Computed values

W-for-Se substitution in a suspended 2H Janus WSSe monolayer by rev-vdW-DF2 (remark: such values missed their lab check) -> (2+/1+) charge transition level above the VBM -0.50 eV, (2+/1+) charge transition level below the CBM 2.24 eV, ε(+2/+1) − E_vac -6.14 eV, (1+/0) charge transition level above the VBM 0.59 eV, (1+/0) charge transition level below the CBM 1.15 eV, ε(+1/0) − E_vac -5.05 eV
Sr impurity replacing Zr at the 180° DW on (010) in the polar o-phase (Pca2_1) of ZrO2, tetragonal mode in phase across the wall, in-register polar layers, -2 charge state, defect position (0, 0, 0) in nonpolar parent cell units, one defect every 54 Å² of wall by r2SCAN+rVV10 (remark: not checked against measurements; the periodic cell distorts the wall's potential step; uncorrected for its images' field, which can attract the wall) -> abs(E_domain 1 − E_domain 2) of the defect 0.000 eV
reaction of Si(OH)3(CH2CH3) with H2O in water to give CH3(CH3) and Si(OH)4, non-ionized species at 1 mol·L⁻¹ in pure water, solvent not modeled explicitly by LC-ωPBE-D3(BJ)/SMD//B3LYP-D4 (remark: checked against only a few measurements) -> Gibbs free energy change for the reaction at 25 °C -101.7 kJ/mol
Ru substitution for Si at the (112)[1-10] symmetric tilt GB in C11b-type MoSi2, one solute per 0.82 nm² of boundary area by GGA-PBEsol (remark: not checked against measurements) -> Rice-Wang ΔW_sep per solute, most favorable free-surface site on either side of the fracture (< 0 embrittling) 0.12 eV